Compound & Space group & Functional & Result \\
\hline
LaYFe2Si2 & P4/nmm & r²SCAN & ΔH$_f$ -0.51 eV/atom \\
Co1 O4 Sn1 & Pnma, no. 62 & r2SCAN+U+rVV10 & atomic volume 10.6 Å³ per atom \\
Au1 F3 Zn1 & Pca2$_1$, no. 29 & r²SCAN & ΔH$_f$ -1.82 eV/atom \\
As2 Ba1 O6 & Fd$\bar{3}$m, no. 227 & r²SCAN & calculated energy band gap 1.91 eV \\